DFT results

Q: What does r²SCAN give for rock-salt cesium chloride?
A: The average electron effective mass is 0.41 mₑ.

Task: estimate the RPBE+D3 result for ordered Sn$_{0.25}$Ge$_{0.25}$Si$_{0.5}$O$_{2}$ [Cmmm, orthorhombic] (-0.8% biaxial strain in the (001) plane).
Answer: average electron effective mass 0.29 mₑ

Task: estimate the LDA result for demicheleite-(Br) (BiSBr) [Pnma] (+2.25% uniaxial strain along [010]).
Answer: average electron effective mass 0.36 mₑ

Q: What does PW91 give for Na3Li3CdBr8 [C2/m] (+1.5% biaxial strain in the (100) plane, other dimensions held)?
A: The average electron effective mass is 0.40 mₑ.